DFT results

With PBE+D3(BJ), we obtain for Mo4S5Se3 [Pm] (-2.4% biaxial strain in the (001) plane) an E(ε) − E(0) of 18.16 meV per atom and a ⟨σ_∥⟩ (tension positive) of -6.706 GPa.
Calculations on ordered In0.25Al0.75As [#160] ((0001) in-plane biaxial strain of +1.6%, no out-of-plane cell relaxation) with SevenNet-l3i5 (machine-learned potential) yield an E(ε) − E(0) of 5.603 meV per atom and a ⟨σ_∥⟩ (tension positive) of 2.159 GPa.
With PET-MAD-S 1.6 (machine-learned potential), we obtain for TiO2(B) [#12] (-1.5% uniaxial deformation along [010]) an E(ε) − E(0) of 1.920 meV per atom and a stress along the uniaxial loading direction (positive for tension) of -3.465 GPa.
With DFT (LDA), we obtain for C [R-3m] (-0.8% biaxial strain in the (0001) plane) an E(ε) − E(0) of 4.546 meV per atom and a ⟨σ_∥⟩ (tension positive) of -10.48 GPa.